At the DFT (PBEsol) level, Cs<sub>2</sub>AgF<sub>4</sub> (space group Cmce) shows a spin moment per Ag atom of 0.43 Bohr magnetons.